First-principles data

Within HSE06+D3(BJ), As5P3 (P1) (P1 ordered phase, 42% dissimilar pairs) (remark: doubtful: it includes the strain energy of another functional's geometry) is found to have an E − E(P1 order, 75% unlike pairs) of -13.49 meV atom⁻¹. Cs4Se2TeS3 (P1) (P1 ordered phase, 25% dissimilar pairs) was studied in r2SCAN meta-GGA (remark: doubtful: a label or description may not fit the structure that was computed), where its E − E(P1 order, 75% unlike pairs) equals 0.004 meV atom⁻¹.